Simulation summary

homogeneous gas-phase protolytic reaction between WOCl4 and CH3OH producing WO(CH3O)Cl3 and HCl; transition-state theory with Eckart tunneling on PW6B95-D3(BJ)//ωB97X-D3(BJ) (remark: the same calculation in ωB97M-V missed its lab check on rates); log10 of the rate constant in cm³ molecule⁻¹ s⁻¹ (100 °C, high-pressure limit) -14.7; log10 of the rate constant in cm³ molecule⁻¹ s⁻¹ (200 °C, high-pressure limit) -14.5; log10 of the rate constant in cm³ molecule⁻¹ s⁻¹ (300 °C, high-pressure limit) -14.4; log10 of the rate constant in cm³ molecule⁻¹ s⁻¹ (400 °C, high-pressure limit) -14.3
gas-phase ion-pair formation e⁻ + Ti(C5Me5)(OMe)2 → Ti(C5Me5)(OMe)⁺ + OCH3⁻ + e⁻; PBE0-D3(BJ)//ωB97X-D3(BJ) (remark: not checked against measurements); thermochemical threshold energy at 0 K 8.39 eV